DFT results

Crystal; Space group; Method; Energy of formation [eV/atom]
NiPtZnAl; F-43m; r²SCAN; -0.7